[r²SCAN] Cr1 Mn2 Se6 V1 in R3, #146: rms vibrational amplitude of manganese in the c direction at 298 K = 0.092 Å, r.m.s. amplitude of thermal vibration of Mn transverse to the c-axis at T = 298 K = 0.092 Å, rms vibrational amplitude of chromium in the c direction at 298 K = 0.087 Å, r.m.s. amplitude of thermal vibration of Cr transverse to the c-axis at T = 298 K = 0.083 Å, rms vibrational amplitude of vanadium in the c direction at 298 K = 0.096 Å, r.m.s. amplitude of thermal vibration of V transverse to the c-axis at T = 298 K = 0.087 Å
[r²SCAN] Ag2 Al2 S3 Te1 in C2, #5: root-mean-square displacement of silver atoms along a at 298 K = 0.174 Å, root-mean-square displacement of silver atoms along b at 298 K = 0.183 Å, rms vibrational amplitude of silver in the c direction at 298 K = 0.156 Å, root-mean-square displacement of aluminum atoms along a at 298 K = 0.103 Å, root-mean-square displacement of aluminum atoms along b at 298 K = 0.105 Å, rms vibrational amplitude of aluminum in the c direction at 298 K = 0.107 Å
[r²SCAN] Ge2 Na2 S6 Zn1 in Cc, #9: root-mean-square displacement of germanium atoms along a at 298 K = 0.118 Å, root-mean-square displacement of germanium atoms along b at 298 K = 0.107 Å, rms vibrational amplitude of germanium in the c direction at 298 K = 0.108 Å, root-mean-square displacement of sulfur atoms along a at 298 K = 0.135 Å, root-mean-square displacement of sulfur atoms along b at 298 K = 0.129 Å, rms vibrational amplitude of sulfur in the c direction at 298 K = 0.132 Å
[r²SCAN] CuAuIn2S4 in Fmm2: root-mean-square displacement of copper atoms along a at 298 K = 0.150 Å, root-mean-square displacement of copper atoms along b at 298 K = 0.138 Å, rms vibrational amplitude of copper in the c direction at 298 K = 0.139 Å, root-mean-square displacement of gold atoms along a at 298 K = 0.115 Å, root-mean-square displacement of gold atoms along b at 298 K = 0.146 Å, rms vibrational amplitude of gold in the c direction at 298 K = 0.144 Å
[r2SCAN+rVV10] P2 S6 Sc1 in R3, #146: rms vibrational amplitude of scandium in the c direction at 298 K = 0.133 Å, r.m.s. amplitude of thermal vibration of Sc transverse to the c-axis at T = 298 K = 0.109 Å, rms vibrational amplitude of phosphorus in the c direction at 298 K = 0.117 Å, r.m.s. amplitude of thermal vibration of P transverse to the c-axis at T = 298 K = 0.105 Å, rms vibrational amplitude of sulfur in the c direction at 298 K = 0.137 Å, r.m.s. amplitude of thermal vibration of S transverse to the c-axis at T = 298 K = 0.124 Å
[r²SCAN] Al1 Cu2 In1 S1 Se3 in P1, #1: root-mean-square displacement of sulfur atoms along a at 298 K = 0.097 Å, root-mean-square displacement of sulfur atoms along b at 298 K = 0.100 Å, rms vibrational amplitude of sulfur in the c direction at 298 K = 0.094 Å
[r²SCAN] Y(HCO2)3 in R3m, #160: rms vibrational amplitude of yttrium in the c direction at 298 K = 0.072 Å, r.m.s. amplitude of thermal vibration of Y transverse to the c-axis at T = 298 K = 0.074 Å, rms vibrational amplitude of hydrogen in the c direction at 298 K = 0.114 Å, r.m.s. amplitude of thermal vibration of H transverse to the c-axis at T = 298 K = 0.226 Å, rms vibrational amplitude of carbon in the c direction at 298 K = 0.084 Å, r.m.s. amplitude of thermal vibration of C transverse to the c-axis at T = 298 K = 0.107 Å
[r2SCAN+rVV10] Ag2 Cd1 Se2 Sn1 Te2 in Fmm2, #42: root-mean-square displacement of silver atoms along a at 298 K = 0.229 Å, root-mean-square displacement of silver atoms along b at 298 K = 0.204 Å, rms vibrational amplitude of silver in the c direction at 298 K = 0.225 Å, root-mean-square displacement of cadmium atoms along a at 298 K = 0.164 Å, root-mean-square displacement of cadmium atoms along b at 298 K = 0.162 Å, rms vibrational amplitude of cadmium in the c direction at 298 K = 0.178 Å
[r2SCAN+rVV10] As1 Cd2 Sb3 Sn2 in C2, #5: root-mean-square displacement of cadmium atoms along a at 298 K = 0.150 Å, root-mean-square displacement of cadmium atoms along b at 298 K = 0.147 Å, rms vibrational amplitude of cadmium in the c direction at 298 K = 0.148 Å, root-mean-square displacement of tin atoms along a at 298 K = 0.114 Å, root-mean-square displacement of tin atoms along b at 298 K = 0.119 Å, rms vibrational amplitude of tin in the c direction at 298 K = 0.120 Å
[r2SCAN+U] F6 In1 Mn1 Sc1 in P312, #149: rms vibrational amplitude of manganese in the c direction at 298 K = 0.194 Å, r.m.s. amplitude of thermal vibration of Mn transverse to the c-axis at T = 298 K = 0.125 Å, rms vibrational amplitude of scandium in the c direction at 298 K = 0.173 Å, r.m.s. amplitude of thermal vibration of Sc transverse to the c-axis at T = 298 K = 0.123 Å, rms vibrational amplitude of indium in the c direction at 298 K = 0.196 Å, r.m.s. amplitude of thermal vibration of In transverse to the c-axis at T = 298 K = 0.201 Å
[r²SCAN] P4 Pd1 Si4 in P1, #1: root-mean-square displacement of phosphorus atoms along a at 298 K = 0.077 Å, root-mean-square displacement of phosphorus atoms along b at 298 K = 0.075 Å, rms vibrational amplitude of phosphorus in the c direction at 298 K = 0.076 Å
[r2SCAN+U] Fe1 Ni2 O6 Rh1 in R3, #146: rms vibrational amplitude of nickel in the c direction at 298 K = 0.063 Å, r.m.s. amplitude of thermal vibration of Ni transverse to the c-axis at T = 298 K = 0.060 Å, rms vibrational amplitude of iron in the c direction at 298 K = 0.066 Å, r.m.s. amplitude of thermal vibration of Fe transverse to the c-axis at T = 298 K = 0.064 Å, rms vibrational amplitude of rhodium in the c direction at 298 K = 0.052 Å, r.m.s. amplitude of thermal vibration of Rh transverse to the c-axis at T = 298 K = 0.051 Å
[r²SCAN] Cu2CdSiSe2S2 in C2: root-mean-square displacement of sulfur atoms along a at 298 K = 0.092 Å, root-mean-square displacement of sulfur atoms along b at 298 K = 0.098 Å, rms vibrational amplitude of sulfur in the c direction at 298 K = 0.098 Å
[r2SCAN+U] Ag3 F7 Mn1 in Cm, #8: root-mean-square displacement of fluorine atoms along a at 298 K = 0.145 Å, root-mean-square displacement of fluorine atoms along b at 298 K = 0.147 Å, rms vibrational amplitude of fluorine in the c direction at 298 K = 0.163 Å
[r2SCAN+U+rVV10] F6 In1 Sn1 V1 in P1, #1: root-mean-square displacement of vanadium atoms along a at 298 K = 0.135 Å, root-mean-square displacement of vanadium atoms along b at 298 K = 0.112 Å, rms vibrational amplitude of vanadium in the c direction at 298 K = 0.117 Å, root-mean-square displacement of fluorine atoms along a at 298 K = 0.158 Å, root-mean-square displacement of fluorine atoms along b at 298 K = 0.157 Å, rms vibrational amplitude of fluorine in the c direction at 298 K = 0.159 Å
[r²SCAN] Cu2 S4 Si1 Sr1 in I-42m, #121: rms vibrational amplitude of strontium in the c direction at 298 K = 0.125 Å, r.m.s. amplitude of thermal vibration of Sr transverse to the c-axis at T = 298 K = 0.107 Å, rms vibrational amplitude of copper in the c direction at 298 K = 0.160 Å, r.m.s. amplitude of thermal vibration of Cu transverse to the c-axis at T = 298 K = 0.136 Å, rms vibrational amplitude of silicon in the c direction at 298 K = 0.093 Å, r.m.s. amplitude of thermal vibration of Si transverse to the c-axis at T = 298 K = 0.085 Å